Simulation summary

Formula; Symmetry; measured; Functional; Result
Sb2Se2S; R-3m; -; r2SCAN+D4; "density 5.46 g/cm³; energy above competing phases 25 meV/atom"
Ca₃Pt₂Ge₃; Cmcm, no. 63; -; DFT (PBEsol); "density 7.35 g/cm³; energy above competing phases 9 meV/atom; states at Fermi level 0.51 per eV per atom"
UPt₂Si; Cmcm, no. 63; -; DFT (r2SCAN); "density 15.31 g/cm³; energy above competing phases 42 meV/atom; cohesive energy 6.30 eV/atom; states at Fermi level 0.40 per eV per atom"
CsSbSe₂; P2₁/c, no. 14; density 4.92 g/cm³ (direct density measurement); DFT (r2SCAN); "density 4.64 g/cm³; energy above competing phases -18 meV/atom; cohesive energy 2.92 eV/atom"
rock-salt yttrium monotelluride; Fm3̄m, no. 225; -; DFT (r2SCAN); "density 6.14 g/cm³; cohesive energy 4.71 eV/atom; states at Fermi level 0.573 per eV per atom"
NaInSe₂; R3̄m, no. 166; -; r2SCAN+rVV10; "density 5.20 g/cm³; energy above competing phases -62 meV/atom; cohesive energy 3.30 eV/atom"
Cu₃NiO₆; Cmmm, no. 65; -; DFT (r2SCAN); "density 5.90 g/cm³; energy above competing phases 107 meV/atom; cohesive energy 3.97 eV/atom; states at Fermi level 0.19 per eV per atom"
Hg₂CdTe₂S; Cc, no. 9; -; r2SCAN+rVV10; "density 7.10 g/cm³; energy above competing phases 58 meV/atom; cohesive energy 2.13 eV/atom"
AlRuO₄; P2₁/c, no. 14; -; DFT (r2SCAN); "density 5.43 g/cm³; energy above competing phases 7 meV/atom; cohesive energy 5.53 eV/atom"
AgMgCdInTe4; I-4; -; r2SCAN+rVV10; "density 5.35 g/cm³; energy above competing phases 7 meV/atom; cohesive energy 2.91 eV/atom"
NiRhSb₆; C2/m, no. 12; -; r2SCAN+rVV10; "density 7.57 g/cm³; energy above competing phases 27 meV/atom; cohesive energy 3.71 eV/atom; states at Fermi level 0.36 per eV per atom"
PdPt₄; I4/m, no. 87; -; DFT (r2SCAN); "density 19.38 g/cm³; energy above competing phases 3 meV/atom; cohesive energy 5.36 eV/atom; states at Fermi level 1.70 per eV per atom"